Calculated properties

## Ge (Fd-3m, No. 227), (111) cleavage through a layer of substitutional Sn on Ge sites, 1.79 Sn atoms/nm² (1 per 4 primitive surface cells), charge-neutral supercell, cleaved between atomic layers 2.46 Å apart, Sn on the relaxed cleavage surface
DFT-r2SCAN results
net Bader charge of tin: 0.34 e
shortest Sn-Ge interatomic distance: 2.694 angstrom
signed perpendicular distance Δz of Sn above the outermost atom of the host: 0.29 angstrom

## CTa (Fm-3m, No. 225), Sn<sub>i</sub> migration
DFT-r2SCAN results
Bader charge of Sn in the lowest-energy configuration: -0.27 e
μ(Sn) in the lowest-energy state: 0 Bohr magnetons
relaxation volume Ω<sub>rel</sub> of the lowest-energy state: 29.4 Å^3
shortest Sn–C interatomic distance in the most stable configuration: 2.07 angstrom
shortest Sn–Ta interatomic distance in the most stable configuration: 2.54 angstrom

## N<sub>3</sub>Nb<sub>4</sub> (I4/mmm, No. 139), tin substituting for nitrogen, lowest-energy inequivalent site
DFT-r2SCAN results
net Bader charge of tin: -0.92 e
μ(Sn): 0 Bohr magnetons
relaxation volume: 21.0 Å^3
shortest Sn-Nb interatomic distance: 2.51 angstrom
shortest Sn-N interatomic distance: 3.11 angstrom

## α-quartz O<sub>2</sub>Si (P3<sub>2</sub>21, No. 154), defect pair of tin substituting for silicon and interstitial potassium, charge +1, atom: Sn with 4 O at 1.90 to 1.94 Å, part of the defect
DFT-r2SCAN results
ground-state partial charge on tin from Bader analysis: 2.52 e